crystal	space group	system	functional	remark	maximum zone-center phonon frequency (no LO-TO splitting) [1/cm]
cubic perovskite CsCdF3	Pm-3m	-2% uniaxial strain along [110]	PET-MAD-S 1.6+D3(BJ) (machine-learned potential)	without LO-TO splitting	408